When thermal Rh ALD (Rh(acac)(cod) + H<sub>2</sub>) on Rh(211) (doses: 10 Pa for 2 s then 100 Pa for 10 s, with 5 s purges, acac: acetylacetonate, cod: 1,5-cyclooctadiene) is calculated with a mean-field microkinetic model on optB88-vdW//rev-vdW-DF2 (worse than guessing on published processes) (remark: this model missed its lab check; every site acts as a step edge in the model; the precursor already loosens a ligand as it lands; the model has no sink for the precursor's carbon, so any that stays limits growth; no growth of Rh, with solid C favoured; that may be false, as this functional puts deposition too far uphill), the net Rh growth per cycle (100 °C) is 0.00 atoms/nm².